Computed values

| Compound | Method | Remark | Shortest Al_ads–Al_surf distance [Å] | Closest Al(ads)–Ti(surf) contact [Å] | Closest C(ads)–Al(surf) contact [Å] | Largest Al-C bond length inside the adsorbate [Å] |
|---|---|---|---|---|---|---|
| adsorbed Al(CH₃)₃ on the Al-terminated γ-TiAl(110) surface | rev-vdW-DF2 | some starts fell apart, so it may be short-lived | 2.67 | 2.90 | 2.25 | 2.18 |